Simulation summary

tetragonal BaO2 in I4/mmm, F on O's site, in equilibrium with the phases into which the crystal would decompose by r2SCAN with HSE06 band edges (remark: further charges may be stable) => formation energy with Fermi level at valence band top (charge 0) 1.55 eV, formation energy with Fermi level at valence band top (charge -1) 2.98 eV
moganite (SiO₂), S_O, 8f site at (0.11, 0.16, 0.93), most favorable growth conditions for the defect by r2SCAN with HSE06 band edges (remark: further charges may be stable) => formation energy with Fermi level at valence band top (charge +1) -0.84 eV, formation energy with Fermi level at valence band top (charge 0) 0.90 eV
RbSb₂ in C2/m, monoclinic, Te_Sb, most favourable growth environment for this defect, position 4i, (x, y, z) = (0.43, 0, 0.18) by r2SCAN+rVV10 with HSE06 band edges => formation energy with Fermi level at valence band top (charge +1) 0.82 eV, formation energy with Fermi level at valence band top (charge 0) 1.10 eV, formation energy with Fermi level at valence band top (charge -1) 1.56 eV
CaAlSiO₄F in C2/c, monoclinic, v_Si, growth conditions giving the lowest defect formation energy by r2SCAN with HSE06 band edges (remark: further charges may be stable) => formation energy with Fermi level at valence band top (charge -2) 12.96 eV, formation energy with Fermi level at valence band top (charge -3) 16.54 eV, formation energy with Fermi level at valence band top (charge -4) 20.82 eV